Computed values

LAK run on PtAuB2 (F222) (remark: doubtful: it includes the strain energy of another functional's geometry) finished: mixing enthalpy with respect to I4/mmm PtB and I4/mmm AuB = 69.73 meV atom⁻¹
DFT-r2SCAN run on Pt3AuB4 (C222) (remark: doubtful: the cell and its end members may not have kept one structure) finished: mixing enthalpy with respect to I4/mmm PtB and I4/mmm AuB = 38.69 meV atom⁻¹